First-principles data

According to r2SCAN, PbTbCuSe3 (Pnma) (remark: 4f levels left out) has a gap slope with pressure of -7.7 meV/GPa, a calculated gap slope with log volume of 0.40 eV, a calculated least direct gap slope with log volume of -0.56 eV and a hydrostatic bulk modulus of 52.3 GPa. According to r2SCAN, Li3Sb (Fm-3m) has a gap slope with pressure of 13.7 meV/GPa, a calculated gap slope with log volume of -0.46 eV, a calculated least direct gap slope with log volume of -6.63 eV and a hydrostatic bulk modulus of 33.6 GPa. At the r2SCAN+rVV10 level, NaGaBr₄ (Pnma) shows a gap slope with pressure of -48.7 meV/GPa, a calculated gap slope with log volume of 0.59 eV, a calculated least direct gap slope with log volume of 0.59 eV and a hydrostatic bulk modulus of 12.2 GPa. At the r2SCAN+U level, SrBi₄Fe₄TiO₁₅ (Cm) shows a gap slope with pressure of 13.1 meV/GPa, a calculated gap slope with log volume of -0.92 eV, a log moment slope with log volume of 0.07 and a hydrostatic bulk modulus of 70.1 GPa. At the r2SCAN+rVV10 level, SbF₅ (I4/m) shows a gap slope with pressure of -15.1 meV/GPa, a calculated gap slope with log volume of 0.31 eV, a calculated least direct gap slope with log volume of 0.11 eV and a hydrostatic bulk modulus of 20.7 GPa. According to r2SCAN, Sr₂DyCu₂GaO₇ (Ima2) (remark: 4f levels left out; 4f moments left out) has a gap slope with pressure of 0.6 meV/GPa, a calculated gap slope with log volume of -0.08 eV, a calculated least direct gap slope with log volume of -0.41 eV, a log moment slope with log volume of 0.22 and a hydrostatic bulk modulus of 124 GPa. At the r2SCAN+rVV10 level, PbAcO2Br (I4mm) shows a gap slope with pressure of -27.7 meV/GPa, a calculated gap slope with log volume of 0.86 eV, a calculated least direct gap slope with log volume of -0.97 eV and a hydrostatic bulk modulus of 31.0 GPa. At the r2SCAN+rVV10 level, PdPS (Pbcn) shows a gap slope with pressure of -78.4 meV/GPa, a calculated gap slope with log volume of 4.09 eV, a calculated least direct gap slope with log volume of 3.03 eV and a hydrostatic bulk modulus of 52.2 GPa. At the r2SCAN+rVV10 level, Rb3AgSe2 (R-3c) shows a gap slope with pressure of 103 meV/GPa, a calculated gap slope with log volume of -1.86 eV, a calculated least direct gap slope with log volume of -1.86 eV and a hydrostatic bulk modulus of 18.0 GPa. At the r2SCAN level, LaHO (P4/nmm) shows a gap slope with pressure of 0.0 meV/GPa, a calculated gap slope with log volume of 0.00 eV, a calculated least direct gap slope with log volume of 0.35 eV and a hydrostatic bulk modulus of 102 GPa. At the r2SCAN level, Mg₂Ti₃O₈ (P6₃mc) shows a gap slope with pressure of 10.0 meV/GPa, a calculated gap slope with log volume of -1.44 eV, a calculated least direct gap slope with log volume of -1.91 eV and a hydrostatic bulk modulus of 144 GPa. According to r2SCAN+U, La2MgMnO6 (C2/m) has a gap slope with pressure of 30.9 meV/GPa, a calculated gap slope with log volume of -5.12 eV, a calculated least direct gap slope with log volume of -5.45 eV, a log moment slope with log volume of 0.39 and a hydrostatic bulk modulus of 166 GPa. According to r2SCAN, AgBiF₄ (P4/mmm) has a gap slope with pressure of -26.3 meV/GPa, a calculated gap slope with log volume of 2.09 eV, a calculated least direct gap slope with log volume of 1.84 eV and a hydrostatic bulk modulus of 79.4 GPa. According to r2SCAN, CaGeF₄ (Amm2) has a gap slope with pressure of -34.3 meV/GPa, a calculated gap slope with log volume of 2.25 eV, a calculated least direct gap slope with log volume of -0.60 eV and a hydrostatic bulk modulus of 65.6 GPa. According to r2SCAN, Rb₅Li₆B₁₁O₂₂ (C2) has a gap slope with pressure of 109 meV/GPa, a calculated gap slope with log volume of -5.07 eV, a calculated least direct gap slope with log volume of -4.36 eV and a hydrostatic bulk modulus of 46.5 GPa. At the r2SCAN level, Ba₂HfOS₃ (Immm) shows a gap slope with pressure of -15.8 meV/GPa, a calculated gap slope with log volume of 1.15 eV, a calculated least direct gap slope with log volume of 1.15 eV and a hydrostatic bulk modulus of 72.8 GPa. At the r2SCAN level, Tl₂SeO₄ (P2₁2₁2₁) shows a gap slope with pressure of -62.7 meV/GPa, a calculated gap slope with log volume of 1.58 eV, a calculated least direct gap slope with log volume of 1.81 eV and a hydrostatic bulk modulus of 25.2 GPa. At the r2SCAN+rVV10 level, C7H7CoNO6 (C2/c) shows a gap slope with pressure of -131 meV/GPa, a calculated gap slope with log volume of 3.13 eV, a calculated least direct gap slope with log volume of 3.10 eV, a log moment slope with log volume of -0.06 and a hydrostatic bulk modulus of 23.9 GPa. At the r2SCAN level, Zn₂InO₂(PO₄) (C2/c) shows a gap slope with pressure of 17.0 meV/GPa, a calculated gap slope with log volume of -2.09 eV, a calculated least direct gap slope with log volume of -2.01 eV and a hydrostatic bulk modulus of 123 GPa. At the r2SCAN+rVV10 level, AgB2AsO6 (C2/c) shows a gap slope with pressure of 78.1 meV/GPa, a calculated gap slope with log volume of -3.08 eV, a calculated least direct gap slope with log volume of -2.92 eV and a hydrostatic bulk modulus of 39.5 GPa. At the r2SCAN level, AgScO₂ (P6₃/mmc) shows a gap slope with pressure of 7.8 meV/GPa, a calculated gap slope with log volume of -1.04 eV, a calculated least direct gap slope with log volume of -2.99 eV and a hydrostatic bulk modulus of 133 GPa. According to r2SCAN+rVV10, Na₂Zn₂(C₂O₄)₃·2H₂O (P2₁/c) has a gap slope with pressure of -44.9 meV/GPa, a calculated gap slope with log volume of 1.26 eV, a calculated least direct gap slope with log volume of 1.23 eV and a hydrostatic bulk modulus of 28.0 GPa. At the r2SCAN+rVV10 level, ordered Cd₀.₂₅Zn₀.₇₅Se (P4̄m2) shows a gap slope with pressure of 54.1 meV/GPa, a calculated gap slope with log volume of -3.47 eV, a calculated least direct gap slope with log volume of -3.47 eV and a hydrostatic bulk modulus of 64.1 GPa. According to r2SCAN+rVV10, GeS₂ (P4₂/nmc) has a gap slope with pressure of 42.7 meV/GPa, a calculated gap slope with log volume of -1.09 eV, a calculated least direct gap slope with log volume of 0.08 eV and a hydrostatic bulk modulus of 25.6 GPa. Measurements on GeS2 (amorphous) find a bulk modulus of 13.5 GPa. According to r2SCAN, BaPd(SO4)2 (C2/m) has a gap slope with pressure of -19.9 meV/GPa, a calculated gap slope with log volume of 0.42 eV, a calculated least direct gap slope with log volume of 0.41 eV and a hydrostatic bulk modulus of 21.2 GPa. According to r2SCAN, K₃VO(CO₃)(O₂)₂ (Cm) has a gap slope with pressure of 14.3 meV/GPa, a calculated gap slope with log volume of -0.44 eV, a calculated least direct gap slope with log volume of -0.61 eV and a hydrostatic bulk modulus of 31.1 GPa. At the r2SCAN level, aragonite-type PrBO₃ (remark: 4f levels left out) shows a gap slope with pressure of 23.2 meV/GPa, a calculated gap slope with log volume of -2.70 eV, a calculated least direct gap slope with log volume of -2.70 eV and a hydrostatic bulk modulus of 116 GPa. At the r2SCAN+rVV10 level, C₆H₁₂N₂O₇P₂ (P1̄) shows a gap slope with pressure of -64.3 meV/GPa, a calculated gap slope with log volume of 1.69 eV, a calculated least direct gap slope with log volume of 1.77 eV and a hydrostatic bulk modulus of 26.3 GPa. According to r2SCAN, Sr₂PN₃ (Cmce) has a gap slope with pressure of 21.4 meV/GPa, a calculated gap slope with log volume of -2.36 eV, a calculated least direct gap slope with log volume of -2.70 eV and a hydrostatic bulk modulus of 110 GPa. According to r2SCAN+U, InCrF6 (R-3) has a gap slope with pressure of 90.4 meV/GPa, a calculated gap slope with log volume of -2.34 eV, a calculated least direct gap slope with log volume of -2.34 eV, a log moment slope with log volume of 0.00 and a hydrostatic bulk modulus of 25.9 GPa. According to r2SCAN, CaMgO₂ (Pnma) has a gap slope with pressure of 42.1 meV/GPa, a calculated gap slope with log volume of -5.34 eV, a calculated least direct gap slope with log volume of -5.34 eV and a hydrostatic bulk modulus of 127 GPa. According to r2SCAN, Y2CuGe4O12 (P-1) has a gap slope with pressure of 8.9 meV/GPa, a calculated gap slope with log volume of -0.83 eV, a log moment slope with log volume of 0.03 and a hydrostatic bulk modulus of 93.3 GPa.